{"compound": "HgPb2S2Te", "space_group": "#119", "method": "AK13", "m_e* [m_e]": 1.44}
{"compound": "Fr3Cs2AgSbP", "space_group": "R3m", "method": "r2SCAN", "m_e* [m_e]": 0.18}